Computed values

1. SrZnOS (P63mc): r²SCAN with independent particles and r²SCAN's gap, where absorption reaches 1 per μm optical absorption edge taken at α = 1 μm⁻¹ 3.15 eV
2. ZrCl4 (I41/amd): r²SCAN+D4 magnetization M 0.00 μB/atom
3. CuAuBe2 (Fm-3m): linear response in PBEsol total EPC strength 0.48
4. LiMgF3 (R-3): PBEsol theoretical density 2.86 g/cm^3